We ran PET-MAD-S 1.6 (machine-learned potential) on MgCu2SiSeTe3 (Cm) and found that its lowest optical phonon at the zone centre (negative if imaginary) is 54.78 cm⁻¹.